Task: estimate the DFT-r2SCAN result for Ba4Rh3ZrO12 in R-3m, No. 166.
Answer: average atomic basin volume of barium from Bader analysis 22.1 Å^3, average atomic basin volume of rhodium from Bader analysis 10.4 Å^3, average atomic basin volume of zirconium from Bader analysis 9.8 Å^3 and average atomic basin volume of oxygen from Bader analysis 12.5 Å^3

Task: estimate the r2SCAN+rVV10 result for ordered Ba0.75Sr0.25S in Cmmm, No. 65.
Answer: average atomic basin volume of barium from Bader analysis 27.3 Å^3, average atomic basin volume of strontium from Bader analysis 20.1 Å^3 and average atomic basin volume of sulfur from Bader analysis 37.1 Å^3

Q: What does DFT-r2SCAN give for La2NiPd3Al2 in P3m1?
A: The average atomic basin volume of lanthanum from Bader analysis is 22.6 Å^3, the average atomic basin volume of nickel from Bader analysis is 19.9 Å^3, the average atomic basin volume of palladium from Bader analysis is 24.9 Å^3 and the average atomic basin volume of aluminum from Bader analysis is 11.4 Å^3.

Task: estimate the DFT-r2SCAN result for Ni5B2 in C2/c, No. 15.
Answer: average atomic basin volume of nickel from Bader analysis 9.9 Å^3 and average atomic basin volume of boron from Bader analysis 7.0 Å^3

Task: estimate the DFT-r2SCAN result for Ta4Mn3Co in Pmmm, No. 47.
Answer: average atomic basin volume of tantalum from Bader analysis 14.6 Å^3, average atomic basin volume of manganese from Bader analysis 13.9 Å^3 and average atomic basin volume of cobalt from Bader analysis 13.9 Å^3

Q: What does DFT-r2SCAN give for MnNiAu in Cmcm, No. 63?
A: The average atomic basin volume of manganese from Bader analysis is 11.1 Å^3, the average atomic basin volume of nickel from Bader analysis is 11.9 Å^3 and the average atomic basin volume of gold from Bader analysis is 19.4 Å^3.

Q: What does r2SCAN+rVV10 give for Fr2ZnSe2 in Ibam, No. 72?
A: The average atomic basin volume of francium from Bader analysis is 44.1 Å^3, the average atomic basin volume of zinc from Bader analysis is 13.9 Å^3 and the average atomic basin volume of selenium from Bader analysis is 39.7 Å^3.

Q: What does DFT-r2SCAN give for Y2Co in Pnma, No. 62?
A: The average atomic basin volume of yttrium from Bader analysis is 19.1 Å^3 and the average atomic basin volume of cobalt from Bader analysis is 31.9 Å^3.